Within r2SCAN+rVV10, a surface Al atom (bonded to 3 N, and to C of the adsorbate; 0.1 Å above the adsorbate-free surface's top heavy atom) beside intact adsorbed C2H4 on clean AlN(10-10) surface (coverage 1.08 × 10¹⁴ cm⁻²) is found to have a shortest bond length Al-N of 1.88 Å, a longest bond length Al-N of 1.94 Å and a bond length Al-C (to the adsorbate) of 1.97 Å.